Computed values

At the optB88-vdW level, ordered LiTaSe1.5S0.5 in P3m1 shows a hole conductivity effective mass (directional harmonic mean) of 0.684 mₑ.

At the rev-vdW-DF2 level, PTeF3 in Pmn21 (pressure: 8 GPa) shows a hole conductivity effective mass (directional harmonic mean) of 0.744 mₑ.

At the GLLB-SC level, Zn3STe2 in P3m1 (+1% strain along [1-100], no Poisson relaxation) shows a hole conductivity effective mass (directional harmonic mean) of 0.298 mₑ.

At the r2SCAN-L level, CsK5P2 in P3m1 (on the lattice of RbK5P2) (remark: doubtful) shows a hole conductivity effective mass (directional harmonic mean) of 2.172 mₑ.

At the r2SCAN meta-GGA level, CaPb2Hf3O9 in Cmmm (pressure: 4.5 GPa) (remark: doubtful) shows a hole conductivity effective mass (directional harmonic mean) of 1.642 mₑ.

According to mBJ, mercury selenide (HgSe) in P3221 has a hole conductivity effective mass (directional harmonic mean) of 1.442 mₑ. When HgSe (zinc blende, F-43m) is measured, the hole mass is 0.78 m_e.

According to DFT (PBEsol), ZnCdSe4 in P21/c (+6.75% shear strain between [001] and [010]) has a hole conductivity effective mass (directional harmonic mean) of 0.360 mₑ, a strain-induced change in total energy of 8.815 meV/atom and a shear stress σs of 1.891 GPa.

According to r2SCAN meta-GGA, CClN in I4mm (pressure: 4.5 GPa) has a hole conductivity effective mass (directional harmonic mean) of 1.152 mₑ.